{"formula": "Te4O4Se3S", "sg": "#8", "xc": "r²SCAN+D3(BJ)", "formation energy from the elements [eV per atom]": -0.48}
{"formula": "Ti2CoGe", "sg": "#216", "xc": "DFT-LDA", "formation energy from the elements [eV per atom]": -0.28}
{"formula": "Fr2RbBiH2F4", "sg": "#139", "xc": "LAK", "remark": "doubtful: it includes the strain energy of another functional's geometry", "formation energy from the elements [eV per atom]": -1.92}
{"formula": "Pb2ZrTiO6", "sg": "Pm", "xc": "DFT-LDA", "remark": "doubtful: it includes the strain energy of another functional's geometry", "formation energy from the elements [eV per atom]": -2.62}
{"formula": "Cs2Zn3Zr2S8", "sg": "#2", "xc": "MACE-MPA-0+D3(BJ) (machine-learned potential)", "formation energy from the elements [eV per atom]": -1.23}
{"formula": "Ca2PtSn", "sg": "#123", "xc": "rev-vdW-DF2", "remark": "doubtful: it includes the strain energy of another functional's geometry", "formation energy from the elements [eV per atom]": -0.81}
{"formula": "AgCu2AsO4", "sg": "#121", "xc": "r2SCAN meta-GGA", "formation energy from the elements [eV per atom]": -0.74}
{"formula": "CsRbNa2Zr2O6", "sg": "Amm2", "xc": "DFT (PBEsol)", "formation energy from the elements [eV per atom]": -2.53}